DFT results

r2SCAN+rVV10 predicts that the band of the antisymmetric Mo-Cl stretch of Cl bonded to Mo (one mode per cell) at the reacting site before the step O-MoCl4* + N2H4 → O-MoCl3(NHNH2)* + HCl (earlier: MoCl5 binds at O-H and loses Cl as HCl) on hydroxylated α-cristobalite SiO2(101) (single silanols, 4.9 OH/nm²) (1.6 nm² cell) (remark: such values missed their lab check in r2SCAN+rVV10) has a harmonic vibrational wavenumber ν̃ of 433 1/cm and a harmonic wavenumber with deuterium substituted for hydrogen of 434 1/cm.